Calculated properties

| Crystal | Space group | System | Functional | Remark | Result |
|---|---|---|---|---|---|
| w-aluminium nitride | - | point defect Li_{Al}, total spin moment of 2 μB in the 0 charge state and 1 μB in the -1 charge state | HISS + one-dimensional multiphonon theory with HSE06 coupling | from an extrapolated curve; such values missed their lab check badly, and real capture can be far faster | hole-capture cross section of the -1 charge state at 300 K, direct multiphonon process 4.4e-15 cm² |
| bixbyite indium sesquioxide | - | point defect Rh_{In}, on In bonded to 6 O at 2.18 Å on average, magnetization 1 μB per cell at charge +1 and 0 μB per cell at charge 0 | HISS + one-dimensional multiphonon theory with HSE06 coupling | the host also self-traps holes; such values missed their lab check badly, and real capture can be far faster | hole-capture cross section of the 0 charge state at 300 K, direct multiphonon process 2.7e-18 cm² |
| ordered Hf0.5Zr0.5O2 | Pc, No. 7 | point defect F_{O}, 1Hf+2Zr-coordinated O site (mean 2.11 Å), net spin polarization 1 μB in the 0 charge state and 0 μB in the -1 charge state | HSE06 + one-dimensional multiphonon theory | a lower electronic state was found; such values missed their lab check badly, and real capture can be far faster | electron-capture cross section of the 0 charge state at 300 K, direct multiphonon process 1.5e-16 cm²; electron-capture cross section of the 0 charge state at 150 K, direct multiphonon process 4.9e-18 cm²; electron-capture cross section of the 0 charge state at 450 K, direct multiphonon process 5.5e-16 cm²; C_n (300 K, direct multiphonon capture, defect charge q = 0 before capture) 1.3e-09 cm³/s; apparent activation energy for thermally activated electron capture, from σ_n(T) near 300 K, capture at charge 0 0.10 eV |
| 3C-carborundum | - | point defect Ir_{Si}, total spin moment of 0 μB in the +1 charge state and 1 μB in the 0 charge state | DD-r2SCAN + one-dimensional multiphonon theory with HSE06 coupling | from an extrapolated curve; near or past the s-wave limit, so it only shows fast capture; such values missed their lab check badly, and real capture can be far faster | electron-capture cross section of the +1 charge state at 300 K, direct multiphonon process 6e-14 cm² |
| tetragonal strontium titanium oxide | I4/mcm, No. 140 | point defect Au_{Ti}, total spin moment of 0 μB in the +1 charge state and 1 μB in the 0 charge state | DD-r2SCAN + one-dimensional multiphonon theory with HSE06 coupling | one charge is never the lowest (negative U); the carrier changes its orbital on the way; depends on the cell's size; may include a distortion of the host itself; from an extrapolated curve; other routes probably dominate; such values missed their lab check badly, and real capture can be far faster | electron-capture cross section of the +1 charge state at 300 K, direct multiphonon process 1.7e-16 cm² |
| beta-Ga2O3 | C2/m | interstitial O, net spin 1 μB at charge +1 and 0 μB at charge 0 | r2SCAN + one-dimensional multiphonon theory with HSE06 coupling | other routes probably dominate; depends on where the coupling is taken; such values missed their lab check badly, and real capture can be far faster | electron-capture cross section of the +1 charge state at 300 K, direct multiphonon process 2.9e-15 cm² |
| diamond cubic elemental silicon | Fd-3m, No. 227 | nearest-neighbor Au_{Si}–Sn_{Si} pair, total spin moment of 2 μB in the +1 charge state and 1 μB in the 0 charge state | HISS + one-dimensional multiphonon theory with HSE06 coupling | the spin is unsure; the carrier changes its orbital on the way; from an extrapolated curve; such values missed their lab check badly, and real capture can be far faster | hole-capture cross section of the 0 charge state at 300 K, direct multiphonon process 4.6e-16 cm² |
| monoclinic zirconium oxide | P2_1/c, No. 14 | point defect Tc_{Zr}, total spin moment of 1 μB in the -4 charge state and 0 μB in the -5 charge state | r2SCAN + one-dimensional multiphonon theory with HSE06 coupling | one charge is never the lowest (negative U); the repulsion is overstated; such values missed their lab check badly, and real capture can be far faster | electron-capture cross section of the -4 charge state at 300 K, direct multiphonon process 9.1e-23 cm² |